Q: What does HSE06+rVV10 on r2SCAN+rVV10 geometries give for Y/1T-PtSe₂ monolayer with one upper-face Se monovacancy (one Y atom, no substrate) (remark: the same calculation in r2SCAN+rVV10 missed its lab check)?
A: The energy relative to the free atom (at the transition state for passing through) is -5.22 eV and the energy relative to an adatom on the pristine sheet (at the transition state for passing through) is -0.47 eV.

Task: estimate the r2SCAN+rVV10 result for one Nb atom on free-standing monolayer h-BN with a four-atom hole (one N and its three neighbours) whose 6 rim atoms are replaced by O (remark: this method missed its lab check; the top is a crossing of two electronic states).
Answer: energy relative to the free atom (at the transition state for passing through) -0.42 eV, energy relative to bulk Nb (at the transition state for passing through) 6.34 eV and energy relative to an adatom on the pristine sheet (at the transition state for passing through) 0.51 eV

Task: estimate the rev-vdW-DF2 on r2SCAN+rVV10 geometries result for one Sn atom on free-standing pristine monolayer GaSe (remark: the same calculation in r2SCAN+rVV10 missed its lab check; may not be converged).
Answer: energy relative to the free atom (at the transition state for passing through) 0.51 eV

Task: estimate the rev-vdW-DF2 on r2SCAN+rVV10 geometries result for Cr/1T-PtS₂ monolayer with one upper-face S monovacancy (one Cr atom, no substrate) (remark: the same calculation in r2SCAN+rVV10 missed its lab check).
Answer: energy relative to the free atom (at the transition state for passing through) -1.40 eV and energy relative to an adatom on the pristine sheet (at the transition state for passing through) 0.47 eV

Q: What does RPBE on r2SCAN+rVV10 geometries give for single Na atom on free-standing monolayer 1H-WS₂ with a V_WS6 vacancy complex (one W and its six S neighbours missing) (remark: the same calculation in r2SCAN+rVV10 missed its lab check; may not be converged; the empty opening is metastable)?
A: The energy relative to the free atom (at the transition state for passing through) is -2.37 eV and the energy relative to an adatom on the pristine sheet (at the transition state for passing through) is -1.96 eV.

Q: What does rev-vdW-DF2 on r2SCAN+rVV10 geometries give for one O atom on free-standing pristine graphene (remark: r2SCAN+rVV10 missed the one such barrier measured; bonds of the sheet break open; partly strain, at r2SCAN+rVV10's lattice constant)?
A: The energy relative to the free atom (at the transition state for passing through) is 2.93 eV and the energy relative to ½ O2 (at the transition state for passing through) is 5.99 eV.

Task: estimate the HSE06+rVV10 on r2SCAN+rVV10 geometries result for single Ta atom on freestanding pristine monolayer 1H-MoSe₂ (remark: the same calculation in r2SCAN+rVV10 missed its lab check; the top is a crossing of two electronic states; the highest hop lies on one face, not in the crossing).
Answer: energy relative to the free atom (at the transition state for passing through) -2.06 eV

Task: estimate the rev-vdW-DF2 on r2SCAN+rVV10 geometries result for one Sb atom on a perfect hexagonal SiO₂ bilayer sheet without a substrate (remark: the same calculation in r2SCAN+rVV10 missed its lab check; the top is a crossing of two electronic states).
Answer: energy relative to the free atom (at the transition state for passing through) 2.44 eV